{"compound": "amorphous InZnO_x (In/Zn = 5/1)", "system": "O atom (neighbours In at 2.17 Å (which has 6 O), In at 2.18 Å (4 O), In at 2.21 Å (6 O), In at 2.25 Å (5 O); 2.41 Å from the defect) at an O vacancy (charge 0; the missing O was bonded to 4 In; nearest metals In at 1.9 Å, In at 1.9 Å, In at 2.3 Å, In at 2.4 Å and In at 3.8 Å)", "method": "r2SCAN with half a core hole", "remark": "such values missed their lab check; a learned potential made the glass; it may ionize in a larger cell", "defect-induced shift of the same atom's O K-edge onset [eV]": -0.71, "O K-edge XAS spectral centroid relative to that of the same atom in the absence of the defect [eV]": -0.38}